First-principles data

formula & space group & method & result \\
\hline
YZn2Sn & P4/mmm & r2SCAN meta-GGA & nearest neighbours (Y–Sn) 3.07 Å; nearest neighbours (Zn–Zn) 3.07 Å \\
tetragonal Ag₂Zn & I4/mmm & r2SCAN meta-GGA & wavelength (dip in reflectance) 420 nm; reflectance (dip in reflectance) 42 % \\
monoclinic GeCl₂ & C2/c & r2SCAN+rVV10 & mean Bader charge (Ge) 1.15 e; mean Bader charge (Cl) -0.58 e \\
tetragonal TiCoZn & P4mm & r2SCAN meta-GGA & magnetisation 0.13 T; spin polarisation at Fermi level 43 % \\
rhombohedral Hg₅Te₄S & R3m & r2SCAN+rVV10 & mean Bader basin volume (Hg) 29.1 Å³; mean Bader basin volume (Te) 38.4 Å³; mean Bader basin volume (S) 29.2 Å³ \\
tetragonal Hf₂Pt₉In & P4/mmm & r2SCAN meta-GGA & quadrupole coupling size (In) 41.5 MHz; highest NQR line (In) 6.91 MHz \\
hexagonal C₄H₁₂ClP & P6₃mc & r2SCAN+rVV10 & mean electron mass 0.62 m_e \\
orthorhombic Sc₂Zn₂Ga₃ & Cmcm & r2SCAN meta-GGA & permittivity at 633 nm (ε1) 3.1; permittivity at 633 nm (ε2) 27 \\
monoclinic PdAu₈Zn₂ & C2/m & r2SCAN meta-GGA & unscreened plasma energy of free electrons 7.43 eV; least unscreened plasma energy over polarisations 7.10 eV; plasmonic quality −ε1/ε2 at 633 nm 1.2; sunlight absorbed by an opaque piece 24 %; daylight through a 10 nm film 39 %; width of hyperbolic range 0.00 eV \\
orthorhombic La₅PdAg₂ & Pbam & r2SCAN meta-GGA & energy of formation -0.31 eV/atom \\
tetragonal Ti₅CrRu₄ & P4/mmm & r2SCAN meta-GGA & nearest neighbours (Ti–Ru) 2.65 Å; nearest neighbours (Ti–Cr) 2.67 Å \\
monoclinic CsBaCr₃F₁₂ & C2/c & r2SCAN+U shifted to the HSE06 gap & refractive index at 589 nm (at 18° from a) 1.52; refractive index at 589 nm (at 18° from b) 1.52; refractive index at 589 nm (perpendicular to the ab plane) 1.56 \\
SrNiGa4 & Cmcm & r2SCAN meta-GGA & permittivity at 633 nm (ε1) -15; permittivity at 633 nm (ε2) 22 \\
monoclinic V₂AtBr₅ & C2 & r2SCAN+U+rVV10 & electron mass (along b) 9.6 m_e; electron mass (normal to the bc plane) 15 m_e \\
rhombohedral Na₂ZnTi₃O₈ & R3m & r2SCAN meta-GGA & electron density of states mass 4.0 m_e; effective density of conduction states at 300 K 2e+20 per cm³; distance to the next conduction band 0.00 eV; hole mass 1.9 m_e; hole density of states mass 6.1 m_e; effective density of valence states at 300 K 3.8e+20 per cm³ \\
tetragonal RhZn₃ & I4/mmm & r2SCAN meta-GGA & colour CIELAB (L*) 70; colour CIELAB (a*) 1; colour CIELAB (b*) -1; colour CIELAB (C*) 1 \\